Calculated properties

When trigonal K<sub>2</sub>GeH<sub>3</sub> [P3m1, #156] is calculated with r2SCAN, from the optical spectrum, the free-carrier plasma energy is 1.98 eV.